Calculated properties

Task: estimate the DFT-r2SCAN result for CrIr2Pt (P4/mmm, #123).
Answer: net magnetic moment 0.48 μB per atom

Task: estimate the DFT-r2SCAN result for Sr2NiPt4Ga3 (P-4m2).
Answer: net magnetic moment 0.05 μB per atom

Task: estimate the DFT-r2SCAN result for VRhZn (P4/nmm, #129).
Answer: net magnetic moment 0.00 μB per atom

Task: estimate the r2SCAN+rVV10 result for Cs2TcIBr5 (I4mm, #107).
Answer: net magnetic moment 0.00 μB per atom

Q: What does DFT-r2SCAN give for BaNpTiO6 (P-31c, #163)?
A: The net magnetic moment is 0.11 μB per atom.

Task: estimate the r2SCAN+rVV10 result for K3NpPu3Se8 (R-3m).
Answer: net magnetic moment 1.20 μB per atom

Task: estimate the DFT-r2SCAN result for Tl3PdF6 (I4/m, #87).
Answer: net magnetic moment 0.00 μB per atom

Task: estimate the r2SCAN+U+rVV10 result for TlCoCrCl6 (C2, #5).
Answer: net magnetic moment 0.00 μB per atom

Task: estimate the DFT-r2SCAN result for Ca2Co2RhIr2B4 (Fmmm, #69).
Answer: net magnetic moment 0.00 μB per atom

Q: What does DFT-r2SCAN give for LaGdAu2Ge2 (P3m1)?
A: The net magnetic moment is 0.00 μB per atom.

Q: What does DFT-r2SCAN give for Li3BaFeN3 (R-3, #148)?
A: The net magnetic moment is 0.00 μB per atom.

Task: estimate the DFT-r2SCAN result for YRh5Sn2 (Immm).
Answer: net magnetic moment 0.10 μB per atom

Task: estimate the r2SCAN+U+rVV10 result for Mg2NiBr6 (C2/m, #12).
Answer: net magnetic moment 0.00 μB per atom

Q: What does DFT-r2SCAN give for Ba3InZr2O9 (P-3m1, #164)?
A: The net magnetic moment is 0.07 μB per atom.

Q: What does r2SCAN+U give for PbGa2UBr8 (P2/m)?
A: The net magnetic moment is 0.17 μB per atom.

Q: What does DFT-r2SCAN give for Ce5YS6 (C2/m)?
A: The net magnetic moment is 0.00 μB per atom.